{"formula": "CdZnS2", "sg": "P-4m2", "case": "In(Cd), in the growth that favours it most", "xc": "r2SCAN with HSE06 band edges", "formation energy for EF in the middle of the band gap [eV]": -0.38}
{"formula": "wurtzite GaN", "sg": "P63mc", "case": "Ca on Ga's site next to Sn on Ga's site", "xc": "r²SCAN", "energy of the lowest-lying structure found with net charge 0 and pair distance 4.5 Å, referenced to the closest pair [eV]": 0.11}
{"formula": "CuMgVO₄", "sg": "Cmcm", "case": "Pr-on-Cu substitution", "xc": "r2SCAN with HSE06 band edges", "remark": "further charges may be stable; 4f levels left out", "trap level Et − Ev (2+/1+) [eV]": 1.24, "trap depth Ec − Et (2+/1+) [eV]": 1.40, "trap level Et − Ev (1+/0) [eV]": 1.83, "donor ionization energy (1+/0) [eV]": 0.81}
{"formula": "Rh2Ge", "sg": "Pnma", "case": "rhodium hopping between interstitial positions, path: the easiest that leads in all three directions", "xc": "r2SCAN on a learned potential's paths", "3D migration barrier [eV]": 0.97}
{"formula": "BeTe0.369Se0.631", "sg": "F-43m", "case": "chemically disordered alloy", "xc": "HSE06", "calculated E_gap with SO coupling [eV]": 2.75, "calculated Eg bowing factor [eV]": 1.01, "Eg bowing b including spin-orbit effects [eV]": 1.06}
{"formula": "KGaGe2F8", "sg": "P-1", "xc": "r2SCAN+rVV10", "hull distance [meV per atom]": 78, "cohesive energy [eV/atom]": 4.20, "density [g/cm³]": 3.79}
{"formula": "TiSi2O6", "sg": "C2/c", "case": "H(i), in the growth that favours it most", "xc": "r2SCAN with HSE06 band edges", "remark": "further charges may be stable", "formation energy for EF in the middle of the band gap [eV]": 0.20}
{"formula": "wurtz-stannite Cu2MgSiSe4", "case": "Si(Mg)", "xc": "HSE06", "trap level Et − Ev (2+/1+) [eV]": 0.58, "trap depth Ec − Et (2+/1+) [eV]": 1.60, "trap level Et − Ev (1+/0) [eV]": 0.70, "donor ionization energy (1+/0) [eV]": 1.48, "acceptor ionization energy (0/1−) [eV]": 2.00, "trap depth Ec − Et (0/1−) [eV]": 0.18}
{"formula": "Ca3Al2P4", "sg": "C2/c", "case": "Mg on Al's site, in the growth that favours it most", "xc": "r2SCAN with HSE06 band edges", "formation energy for EF in the middle of the band gap [eV]": 0.23}
{"formula": "Sc2W3Si4", "sg": "Pnma", "case": "Vac(Sc)^{0}, Sc-rich", "xc": "r²SCAN", "E_f [eV]": 3.06}
{"formula": "ZnVO3", "sg": "Cmcm", "case": "(110) slab, outermost layer Zn, subsurface 3 O, from the bulk band edges", "xc": "HSE06", "IP [eV]": 6.29}
{"formula": "Zr2Co12P7", "sg": "P-6", "xc": "r²SCAN", "formation energy per atom [eV/atom]": -0.73}
{"formula": "zircon scandium orthovanadate", "case": "Mg(Sc)", "xc": "HSE06", "trap level Et − Ev (1+/1−) [eV]": 1.07, "trap depth Ec − Et (1+/1−) [eV]": 3.17}
{"formula": "PtSi3P2", "sg": "P1", "case": "N(P), site 1a at 0.94 0.56 0.6, in the growth that favours it most", "xc": "r2SCAN with HSE06 band edges", "defect formation energy at the valence band maximum (q = 0) [eV]": 1.55}
{"formula": "InGaTeSe", "sg": "P3m1", "xc": "r2SCAN+rVV10", "geometric thickness of one layer (without vdW radii) [angstrom]": 5.17, "lattice strain on going from bulk to free-standing monolayer [%]": -0.5, "interlayer d-spacing of the bulk [angstrom]": 8.40, "shortest interlayer contact distance d_min [angstrom]": 4.01}
{"formula": "LiLa2IrO6", "sg": "P21/c", "case": "(010) slab, outermost layer O, subsurface O, from the bulk band edges", "xc": "HSE06", "IP [eV]": 6.12}
{"formula": "PbCl2-type calcium difluoride", "case": "Cu(i)", "xc": "r2SCAN with HSE06 band edges", "remark": "further charges may be stable", "number of singly occupied orbitals in the +2 charge state": 1, "number of singly occupied orbitals in the +1 charge state": 0.00, "number of singly occupied orbitals in the -1 charge state": 0.00}
{"formula": "AgCd2InS4", "sg": "I-42m", "case": "Mn(In)", "xc": "r2SCAN+rVV10 with HSE06 band edges", "trap level Et − Ev (1+/0) [eV]": 0.34, "donor ionization energy (1+/0) [eV]": 1.42, "acceptor ionization energy (0/1−) [eV]": 0.83, "trap depth Ec − Et (0/1−) [eV]": 0.93}
{"formula": "pyrite-type MgSe2", "sg": "Pa-3", "case": "Vac(Se)", "xc": "r2SCAN with HSE06 band edges", "emission FWHM at 300 K for hole capture in charge state -1 [eV]": 0.52}
{"formula": "Sr3ZnPtO6", "sg": "R-3c", "case": "Co(Zn)", "xc": "r2SCAN with HSE06 band edges", "emission FWHM at 300 K for electron capture in charge state +1 [eV]": 0.51}
{"formula": "Au2O3 (digold trioxide)", "sg": "Fdd2", "case": "(111) slab, outermost layer O, subsurface Au, from the bulk band edges", "xc": "r²SCAN", "IP [eV]": 7.09}
{"formula": "LaRh1.5Co0.5Ge2", "sg": "I4/mmm", "case": "chemically disordered alloy", "xc": "r²SCAN", "formation energy per atom [eV/atom]": -0.86}
{"formula": "GaAl4P5", "sg": "Imm2", "case": "P(i)", "xc": "HSE06", "remark": "further charges may be stable", "trap level Et − Ev (1+/1−) [eV]": 1.32, "trap depth Ec − Et (1+/1−) [eV]": 0.96}
{"formula": "m-hafnium dioxide", "case": "N(O)-Ca(Hf) pair", "xc": "HSE06", "remark": "the host may rearrange around Ca_Hf–N_O(+5); Ca_Hf–N_O(+5) may not be converged", "total magnetic moment in charge state +5 [μB]": 0}
{"formula": "KAu(SO4)2", "sg": "C2/c", "case": "(110) slab, outermost layer K, subsurface 2 O, from the bulk band edges", "xc": "HSE06", "IP [eV]": 7.30}
{"formula": "CuAu2F8", "sg": "P21/c", "case": "(011) slab, outermost layer F, subsurface F, Au and F", "xc": "r²SCAN", "vertical relaxation of surface fluorine (negative towards the centre of the slab) [angstrom]": -0.19}
{"formula": "BaCu2O2", "sg": "I41/amd", "case": "Cu(i), in the growth that favours it most", "xc": "r2SCAN with HSE06 band edges", "formation energy for EF in the middle of the band gap [eV]": 1.63}
{"formula": "InGeSe", "sg": "R-3m", "case": "Vac(Ge), in the growth that favours it most", "xc": "r2SCAN+rVV10 with HSE06 band edges", "defect formation energy at the valence band maximum (q = -1) [eV]": 2.63, "defect formation energy at the valence band maximum (q = -2) [eV]": 3.10, "defect formation energy at the valence band maximum (q = -3) [eV]": 4.71}
{"formula": "SrSi0.625Ge0.375O3", "sg": "C2/c", "case": "chemically disordered alloy", "xc": "r²SCAN", "formation energy per atom [eV/atom]": -2.98}
{"formula": "Ni2GeSi", "sg": "Pmn21", "case": "Vac(Si)^{0}, Si-rich", "xc": "r²SCAN", "E_f [eV]": 1.80}
{"formula": "Ba2VN3", "sg": "Cmce", "case": "Si(N), site 8f at 0 0.1 0.37", "xc": "HSE06", "trap level Et − Ev (3+/2+) [eV]": 0.28, "trap depth Ec − Et (3+/2+) [eV]": 2.13, "trap level Et − Ev (2+/1+) [eV]": 0.72, "trap depth Ec − Et (2+/1+) [eV]": 1.68, "trap level Et − Ev (1+/0) [eV]": 0.94, "donor ionization energy (1+/0) [eV]": 1.46}
{"formula": "Cu2ZnSiS4 (CZSiS)", "sg": "Pc", "case": "N(S), site 2a at 0.16 0.17 0.5", "xc": "HSE06", "remark": "further charges may be stable", "acceptor ionization energy (0/1−) [eV]": 0.63, "trap depth Ec − Et (0/1−) [eV]": 2.42}